wurtzite AlN (P63mc), Pd on Al's site, charge -2, spin 1/2, about Cs symmetry, nucleus: Al with 4 N at 1.89 Å, 5.04 Å from the atom with the most spin; DFT-HSE06 (remark: the isotropic part lacks core polarization); isotropic hyperfine parameter a for ²⁷Al 10.2 MHz; ²⁷Al dipolar hyperfine coupling b (A∥ = a_iso + 2b) 0.99 MHz